DFT results

Formula; Space group; System; Method; Remark; Result
transition state for the gas-phase protolysis reaction Ru(OH)Cl3 + H2O → Ru(OH)2Cl2 + HCl; -; singlet path; ωB97X-D3(BJ); -; "d(H–Cl) of the forming bond 1.58 Å; Mayer's bond order for the nascent hydrogen-chlorine bond 0.51"
MgO; Fm-3m; C on O's site, net spin 0 μB at charge +4 and 1 μB at charge +3; HSE06 + one-dimensional multiphonon theory; "it has rearranged away from the named sites; one charge is never the lowest (negative U); an unsure charge correction; the carrier changes its orbital on the way; from an extrapolated curve; near or past the s-wave limit, so it only shows fast capture; such values missed their lab check badly, and real capture can be far faster"; "electron capture cross section by direct multiphonon emission at 300 K for the defect in charge state +4 3e-12 cm²; electron capture cross section by direct multiphonon emission at 150 K for the defect in charge state +4 6.4e-12 cm²; electron capture cross section by direct multiphonon emission at 450 K for the defect in charge state +4 1.8e-12 cm²; direct multiphonon electron capture coefficient at 300 K for the defect in charge state +4 5.9e-05 cm³/s; activation energy of the electron capture cross-section near 300 K, charge state +4 -0.03 eV"
solid Cr(C20H30Si) (C20H30Si has SMILES Cc1c(C)c(C)[c-]([Si](C)(C)[c-]2c(C)c(C)c(C)c2C)c1C); -; molecular crystal, space group P-1, 4 formula units per primitive cell; r²SCAN+rVV10//rev-vdW-DF2; the same calculation in rev-vdW-DF2 missed its lab check on differences between like compounds; "sublimation energy excluding zero-point and thermal contributions 133.4 kJ/mol; heat of sublimation at 298 K (approximated as static energy − 2RT) 128.5 kJ/mol"
Ru(0001)-(2×2)-O (hcp hollow, 1/4 ML); -; "band of the rock of CH3 bonded to C (mixed with the C-C stretch of CH bonded to two C and Pt; the lower in wavenumber of 2 such; one mode per cell) at the reacting site after the step Pt(MeCp)Me3 → Pt(MeCp)Me2* + Me*, 1.0 nm² cell"; DFT-PBEsol; "not checked against measurements; the product may have lower forms"; surface-normal component of the infrared intensity per cell 0.0 km/mol
cubic boron nitride; F-43m; pair made of a Mg dopant on a B site and the N vacancy, charge +1, spin 1/2, about C3v symmetry, nucleus: Mg with 3 N at 1.91 Å, part of the defect, 2.48 Å from the atom with the most spin; r²SCAN on HSE06 geometries; the isotropic part lacks core polarization; "isotropic part of the ²⁵Mg hyperfine tensor -43.9 MHz; anisotropic ²⁵Mg hyperfine coupling constant b (A∥ = a + 2b) -5.24 MHz"
4H-silicon carbide; -; pair made of a Cl dopant on a C site and a vanadium dopant on a Si site, on the hexagonal site of C and the hexagonal site of Si, net spin 2 μB at charge 0 and 3 μB at charge -1, in a metastable form at charge 0; DFT-r2SCAN; "the spin is unsure; depends on the cell's size; such energies were too low in their lab check"; "vertical photoionization energy for electron emission from charge state -1 0.65 eV; photon energy of vertical emission on hole capture at charge -1, if radiative 1.96 eV"
reaction WOCl4* + Si* → WOCl3* + SiCl* on Si-terminated tetragonal WSi2(112) precovered with 14.5 Si per nm²; -; 1.24 nm² cell; rev-vdW-DF2; "this method puts whole depositions too far uphill; the surface itself rearranges; the layer rearranges into a lower form than its reference; the search may have missed a lower arrangement of the layer"; ΔE_rxn (species adsorbed separately) -0.98 eV
zinc-blende gallium antimonide; F-43m; Mn dopant on a Ga site, charge -1, 5 unpaired electrons, no free-carrier scattering, 1e20 defects/cm³; PBEsol (partly with r²SCAN force constants) + T-matrix and Boltzmann transport; "the same calculation in r2SCAN missed its lab check on dopants that give free carriers; the defect's scattering is probably a little low; leaves out scattering by the defect's spin or reorientation; the host's gap nearly or wholly closes in this functional"; "phonon thermal conductivity at 300 K with mean free paths limited to 20 nm by boundary scattering 3.40 W/(m·K); phonon thermal conductivity at 300 K with mean free paths limited to 100 nm by boundary scattering 6.52 W/(m·K); phonon thermal conductivity at 300 K with mean free paths limited to 1000 nm by boundary scattering 11.4 W/(m·K)"
clean nickel (111) surface; -; ordered monolayer of the phosphonic acid C18H39O3P (R-PO(OH)2 → RPO3H* + ½ H2, R = octadecyl), 4.81 molecules per nm², 1 per cell; rev-vdW-DF2; -; "tail gauche bond count 0 per cell; average number of molecule–surface bonds 2 per molecule; mean molecule–substrate oxygen–nickel bond distance 1.96 Å"
bare Mo(110); -; band of the antisymmetric C-H stretch of CH3 bonded to C (one mode per cell) at the reacting site before the step Et* + H* → C2H6 (earlier: C2H6 dissociates at a bond to H), 1.1 nm² cell; rev-vdW-DF2; not checked against measurements; surface-normal component of the infrared intensity per cell 0.0 km/mol
bare In0.5Ga0.5As(110); -; "etch step *GaCl + HCl(g) → *GaCl-Cl + H (on 1 As), where Cl is shared with In (HCl splitting its H-Cl bond; once the site has reacted with 1 HCl), 1.46 nm² cell"; HSE06-D3(BJ)//r²SCAN+rVV10; "not checked against measurements; a barrierless path may exist; the alloy is an ordered stand-in; the molecule first splits at other atoms"; "activation barrier from an intermediate 0.56 eV; E(TS) − E(separated reactants) -0.38 eV; reverse energy barrier ΔE‡ relative to an intermediate 0.51 eV"
MoCl5 on Si-terminated tetragonal MoSi2(112) with 6.5 CH3 nm⁻² preadsorbed; -; 1.24 nm² cell; optB88-vdW//rev-vdW-DF2; "the same calculation in rev-vdW-DF2 missed its lab check on clean surfaces; the surface itself rearranges; includes a transfer of charge that depends on the cell, and is probably overstated; it may split as it lands; an adsorbed state may be short-lived; the layer has a lower arrangement that the search missed; may include a further rebuilding of the surface; it binds differently on the clean surface"; change in adsorption energy relative to the clean surface (positive = weaker binding) 2.00 eV
a CuInP2S6-type monolayer of CuGaP2Se6; -; relaxed from a polar start, dipole pointing up; DFT-PBEsol; "not checked against measurements; another form is lower than the polar one"; "valence band edge referenced to the upper vacuum level -5.344 eV; energy of the conduction band bottom with the top-side vacuum level set to zero -4.416 eV"
bare Pt(111) surface; -; "C atom (bonded to 2 H and C, and to Pt of the surface; one of 2 alike) of intact adsorbed C2H4, coverage 0.94 per nm²"; r²SCAN on r²SCAN+rVV10 geometries; -; "net Bader charge of the carbon atom in the ground state -0.07 e; C Bader charge (core-hole state, incl. hole charge) -1.06 e; core-hole-induced increase in the adsorbate's Bader electron count (overestimates CT) 0.82"
hydroxylated monoclinic HfO2(001), with 7.6 bridging OH per nm²; -; reaction O-H* + BCl3 → O-BCl2* + HCl (first ligand exchange), 1.06 nm² cell; transition-state theory on HSE06-D3(BJ)//r²SCAN+rVV10; "r2SCAN+rVV10 missed its lab check on barriers; a higher saddle may lie on the way; a lower path may exist"; "base-10 logarithm of the forward reaction rate constant (s⁻¹) from the adsorbed complex at 100 °C -1.2; base-10 logarithm of the forward reaction rate constant (s⁻¹) from the adsorbed complex at 200 °C 1.9; base-10 logarithm of the forward reaction rate constant (s⁻¹) from the adsorbed complex at 300 °C 4.0; base-10 logarithm of the forward reaction rate constant (s⁻¹) from the adsorbed complex at 400 °C 5.4"
(111)-oriented germanium in which every top surface atom carries one H atom; -; "etch step (*Ge)GeH3 → *GeH + GeH2(g) (GeH2 leaving; once the site has reacted with 2 H2), 1.25 nm² cell"; HSE06-D3(BJ)//r²SCAN+rVV10 with a ωB97M-V cluster correction; "r2SCAN+rVV10 missed its lab check on barriers; a lower path may exist; the products lie above the transition state; the saddle covers only part of the step"; "kinetic barrier 1.75 eV; overall E_a (max. rise from any state to a later one, incl. desorption) 1.78 eV"
amorphous oxide of In and Zn in the atomic ratio 1:2; -; "Zn atom (bonded to 5 O; to 4 O without the defect; 3.07 Å from the defect) at an O vacancy holding one H (charge +1; as H on metal; the missing O was bonded to 1 In and 3 Zn; nearest metals Zn at 1.7 Å, Zn at 2.0 Å, Zn at 2.3 Å, In at 2.8 Å and In at 3.1 Å)"; HSE06 on r²SCAN geometries; "such values missed their lab check; a learned potential made the glass; includes a lasting rearrangement of the glass"; C_Q (e²qQ/h) of ⁶⁷Zn 15.8 MHz
gas-phase dissociative ionization e⁻ + SeMePh → SeMe + Ph⁺ + 2 e⁻; -; -; B2GP-PLYP-D3(BJ)//ωB97X-D3(BJ); not checked against measurements; thermochemical threshold at 0 K 11.34 eV
α-quartz silica; -; pair made of a Mg dopant on a Si site and the O vacancy, net spin 0 μB at charge +2 and 1 μB at charge +1, in a metastable form at charge +1; DD-r²SCAN; "it has rearranged away from the named sites; a lower electronic state was found; an unsure charge correction; one vibration describes it poorly; such values missed their lab check"; "S_HR in charge state +2, from the geometry of charge state +1 91; effective phonon frequency ħΩ for charge state +2 in the +2/+1 configuration coordinate diagram 50 meV; S_HR in charge state +1, from the geometry of charge state +2 270; effective phonon frequency ħΩ for charge state +1 in the +2/+1 configuration coordinate diagram 19 meV; FWHM at 0 K of the luminescence from electron capture by a centre of charge +2 0.95 eV"
the product complex of the gas-phase protolysis Ni(CH2CHCH2)Cp + CH3C(O)OH → Ni(CH3C(O)O)Cp + CH3CHCH2; -; singlet; ωB97M-V//ωB97X-D3(BJ); not checked against measurements; enthalpy relative to the separated reactants at 298 K -50.1 kJ/mol
sapphire (alumina); -; Co dopant on an Al site, charge -1, spin 3/2, about C3 symmetry, nucleus: Al with 6 O at 1.81 to 1.98 Å, 3.57 Å from the atom with the most spin, mean of 3 alike; PBEsol on HSE06 geometries; -; "e²qQ/h of ²⁷Al -3.66 MHz; site spin magnetisation (Voronoi-cell integration) 0.002 electrons"
Mg3CdTe4; P-43m; Sn on Te's site, an ordered alloy; r²SCAN+rVV10 with HSE06 band edges; "spin-orbit coupling matters here, and is left out; a charge may not be stable; the host's gap may be too narrow"; "(-/2-) thermodynamic transition level above the valence band edge 2.46 eV; (-/2-) thermodynamic transition level below the conduction band edge 0.30 eV"
SiGe (F-43m) with Be replacing 1.56% of the Ge atoms (3.7×10²⁰ cm⁻³); -; ordered alloy, periodic array of neutral dopants, at the undoped r2SCAN lattice, no spin-orbit coupling; LAK on r²SCAN geometries; the same calculation in HSE06 missed its lab check; "conductivity effective mass of the undoped host with the same number of holes in the rigid-band model 0.334 m0; bare plasma energy for the same number of holes in the rigid bands of the undoped host 1.74 eV"
tellurobismuthite (bismuth telluride); -; Si dopant on a Te site, on the 6c site with 3 Bi + 2 Te neighbours at a mean 3.36 Å, in the growth that favours it most, with chemical potentials relative to the elements of 0 eV for Si and -0.45 eV for Te; r²SCAN+rVV10 with HSE06 band edges; not checked against measurements; "ΔE_f(q = +4) with the Fermi energy at the VBM 1.03 eV; ΔE_f(q = +3) with the Fermi energy at the VBM 1.45 eV; ΔE_f(q = +2) with the Fermi energy at the VBM 1.88 eV; ΔE_f(q = +1) with the Fermi energy at the VBM 2.33 eV; ΔE_f(q = 0) with the Fermi energy at the VBM 2.12 eV; ΔE_f(q = -1) with the Fermi energy at the VBM 2.61 eV"
exchange reaction Si(OCH3)4(g) + AlCl3(g) → SiCl(OCH3)3(g) + Al(CH3O)Cl2(g); -; -; collision-limit rate theory on ωB97M-V//ωB97X-D3(BJ); "not checked against measurements; no saddle was found, and the real rate may be far lower; the pair may be trapped as a complex"; "upper-bound log₁₀[k_∞(100 °C)/(cm³ molec⁻¹ s⁻¹)] -12.2; upper-bound log₁₀[k_∞(200 °C)/(cm³ molec⁻¹ s⁻¹)] -11.4; upper-bound log₁₀[k_∞(300 °C)/(cm³ molec⁻¹ s⁻¹)] -10.8; upper-bound log₁₀[k_∞(400 °C)/(cm³ molec⁻¹ s⁻¹)] -10.5"
β-Si3N4; P63/m; B on Si's site next to a vacancy of N, on the N site with 3 Si neighbours at a mean 1.73 Å, net spin 1 μB at charge +1 and 0 μB at charge 0; DFT-r2SCAN; "one charge is never the lowest (negative U); from an extrapolated curve; such values missed their lab check"; "structural relaxation energy of the q = +1 state from the atomic positions of the q = 0 state 1.29 eV; S_HR in charge state +1, from the geometry of charge state 0 34"
fluorinated rutile SnO2(110) surface (4.7 terminal F/nm², 4.7 bridging F/nm²); -; "O atom (in Cl2MoO2; bonded to Mo, and to Sn of the surface) of reacted MoO2Cl2 (turned into Cl2FMoO2 (with F from the slab, on F and Sn)), coverage 0.78 per nm²"; r²SCAN+rVV10; other products may be lower; "r(O-Mo) 1.86 Å; length of the O-Sn bond to the substrate 1.95 Å; z − z(top heavy atom of the adsorbate-free surface) 0.1 Å"
HZO; Cmmm; Pt dopant on a Hf site; DD-RSH-CAM; a charge may not be stable; full width at half maximum of the emission band at 300 K for hole capture at charge -1 0.86 eV
hydroxyl-covered monoclinic ZrO2(-111) with a bridging OH density of 4.5 × 10¹⁴ cm⁻²; -; "surface O atom (bonded to 3 Zr, and to Hf of the adsorbate; 0.8 Å below the adsorbate-free surface's top heavy atom) beside intact adsorbed HfCp(NMe2)3, coverage 0.75 per nm²"; r²SCAN+rVV10; "partly dissociated, with a bond stretched by over 18%; at best metastable, as a reacted form is lower; a bond of the surface opens"; "shortest O-Zr bond distance 2.20 Å; maximum O–Zr bond length 2.32 Å; O–Hf(ads) bond length 2.34 Å"
bixbyite indium oxide; -; Os dopant on an In site, charge +2, spin 3/2, on the In site with 6 O at a mean 2.18 Å, about S6 symmetry, nucleus: In with 6 O at 2.10 to 2.33 Å, 3.37 Å from the atom with the most spin, mean of 6 alike; DFT-HSE06; -; "C_Q(¹¹⁵In) 178 MHz; asymmetry parameter η 0.88; site spin magnetisation (Voronoi-cell integration) 0.012 electrons; s-orbital spin population in the atom's PAW sphere 0.006 electrons; p-projected spin magnetization within the atom's PAW sphere 0.006 electrons; d-orbital spin population in the atom's PAW sphere 0.002 electrons"
elementary step CH3CH2I* → C2H5* + I* on Ir(111) precovered with 1.9 cyclopentadienyl groups per nm²; -; 1.61 nm² cell; harmonic transition-state theory on optB88-vdW//rev-vdW-DF2; "the same calculation in rev-vdW-DF2 missed its lab check on clean surfaces' barriers; the layer has a lower arrangement that the search missed; further bonds break past the saddle"; "log₁₀ of the forward rate constant k_f (s⁻¹) at 200 °C 10.0; log₁₀ of the forward rate constant k_f (s⁻¹) at 300 °C 10.5; log₁₀ of the forward rate constant k_f (s⁻¹) at 400 °C 10.9; log10 of the reverse rate constant in s⁻¹ at 300 °C, per site at unit coverages -0.5"
reaction Co(iPr-amd)2(g) + Si2H6(g) → CoSi2(s) + 2 CH3CH(CH3)NCCH2(g) + 2 CH3CN(g) + C2H4(g) + 6 H2(g); -; iPr-amd: N,N'-diisopropylacetamidinate; r²SCAN+rVV10//rev-vdW-DF2; this method missed its lab check, putting depositions too far uphill; "electronic reaction energy ΔE_r 5.75 eV; free energy change of the reaction at 200 °C, 1 bar of each gas -1.60 eV; free energy change of the reaction at 300 °C, 1 bar of each gas -2.88 eV; free energy change of the reaction at 400 °C, 1 bar of each gas -4.18 eV"